Computed values

CsLi5Bi2 (P3m1)
functional: PBEsol+SOC
remark: doubtful: it includes the strain energy of another functional's geometry
formation energy: -0.46 eV per atom

ScHf2NbO8 (C2)
functional: LDA
calculated widest gap near the Fermi level: 3.205 eV
calculated gap between filled and empty levels: 3.205 eV

rock-salt PbTe (Fm-3m), Mn_Pb center, site fraction 1/16
functional: r2SCAN
net spin moment of the cell: 5 μB
largest spin moment on one atom: 4.671 μB

Ni2Sn3, (0001) surface slab, slab thickness of about 11 Å
functional: LDA
calculated band gap: 0.00 eV

V2Ru3 (I4/mmm), Va_Ru^{0} center (4-fold site), simulation box of 25 atoms
functional: LAK
density of states within about 0.4 eV of the Fermi level: 0.767 states/eV per atom

PdTe4 (P-1), H_i^{0} center, 30-site supercell, μ_Pd at the Pd-rich limit
functional: LDA
remark: doubtful: it includes the strain energy of another functional's geometry
formation energy: 0.16 eV

Nb5Ir7 (Pmm2), Ta substituting for Nb (site 2 of 3), 10% Ta
functional: PBEsol
density of states within about 0.4 eV of the Fermi level: 0.796 states/eV per atom

V4AuAsN2(11-20) surface (P-6m2), 7.5 Å thick
functional: WC
calculated band gap: 0.00 eV

HfPdAgAl (F-43m), (110) surface, 9.1 Å film
functional: HSE06
remark: doubtful: it includes the strain energy of another functional's geometry
surface energy: 1.41 J/m²

InGaAs2 (Pmc21)
functional: HSE06
calculated widest gap near the Fermi level: 0.687 eV
calculated gap between filled and empty levels: 0.687 eV
experiment: Ga0.5In0.5As (alloy, F-43m): band gap 0.81 eV

La2ZnPtO6 (R-3), (11-20) surface, 5.7 Å film
functional: r2SCAN
surface energy: 1.33 J/m²

CaPtAuAl2 (P4/nmm), Al_i^{0} center, simulation box of 30 atoms
functional: r2SCAN
largest shift of a host atom: 2.301 Å

PbSnSSe(010) surface (P21/m), 4.2 Å thick
functional: TM
ionization energy: 4.79 eV

2H-SnS2 (P-3m1), sheet, 3 layers
functional: PBEsol+D3(BJ)
hole mass (harmonic mean over directions): 0.664 m_e

Ti2MoCu (Fm-3m), v_Cu^{0} center, simulation box of 32 atoms
functional: r2SCAN
mean outward shift of the defect site's first shell of neighbours: -0.056 Å
largest shift of a host atom: 0.056 Å

Rb2NaRhF6 (Fm-3m)
functional: HISS
calculated smallest direct gap: 5.862 eV